Simulation summary

| Crystal | Space group | Theory | net magnetic moment μ [Bohr magnetons per atom] |
|---|---|---|---|
| Cr2GeAsO8 | No. 44 | r²SCAN | 0.0 |
| LaCrN3 | Pm-3m | GGA-PBE | 0.0 |
| CsIr2SiAs | No. 107 | r²SCAN | 0.0 |
| WCrSi | No. 63 | r²SCAN | 0.0 |